| formula | space group | system | method | mean distance to the nearest neighbour [Å] | mean distance from the Pb site to its 4 nearest neighbours [Å] |
|---|---|---|---|---|---|
| ZrPbTe4 | Cmc21, No. 36 | with the lattice vectors of ZrGeTe4 | PBE+D3(BJ) | 2.866 | 2.914 |